{"compound": "amorphous In-Ga-Zn oxide (In:Ga:Zn = 10:1:1)", "system": "O atom (neighbours Ga at 1.85 Å (which has 4 O), Zn at 2.07 Å (5 O), In at 2.12 Å (4 O); 3.01 Å from the defect) at an O vacancy (charge 0; the missing O was bonded to 3 In and 1 Ga; nearest metals Ga at 1.7 Å, In at 1.9 Å, In at 2.4 Å, In at 2.9 Å and In at 3.5 Å)", "method": "LAK ΔSCF on r2SCAN geometries", "remark": "not checked against measurements; a learned potential made the glass", "core-electron binding energy shift ΔCEBE of O 1s from the O mean in the defect-free film [eV]": 0.47}
{"compound": "orthorhombic titanium monosilicide", "space_group": "#62", "system": "freestanding NW (wire axis ∥ [100], D = 1.02 nm), Ti18Si18 per period, 36 atoms in total", "method": "DFT-r2SCAN", "fraction of bulk bonds broken in the ideal cut (bond cutoff 3.08 Å) [%]": 24, "fraction of atoms with CN < CN_bulk in the ideal bulk-truncated structure [%]": 67}
{"compound": "reaction AlH2(dmap)* → AlH(dmap)* + H* on Al/Cu-terminated θ-CuAl2(101)", "system": "dmap: 1-dimethylamino-2-propoxide", "method": "r2SCAN+rVV10//rev-vdW-DF2", "remark": "the same calculation in rev-vdW-DF2 missed its lab check; a bond is so stretched that an adsorbate may be little more than its pieces; the path may not begin at the reactant's pose", "transition-state energy relative to the adsorbed reactant [eV]": 0.32}
{"compound": "monoclinic hafnium oxide", "system": "defect pair of substitutional Lu on the Hf site and substitutional F on the O site, charge -1, spin 1/2, on the O site with 3 Hf at a mean 2.08 Å, about C1 symmetry, nucleus: Hf with 6 O at 2.07 to 2.28 Å and 1 F at 2.16 Å, with the most spin", "method": "DD-PBE0 on HSE06 geometries", "remark": "hardly checked against measurements for such a metal; the orbital term is left out, and may be large; the isotropic part lacks core polarization", "A_iso(¹⁷⁷Hf) [MHz]": -9.07, "dipolar ¹⁷⁷Hf hyperfine coupling constant T (A∥ = a_iso + 2T) [MHz]": 7.47}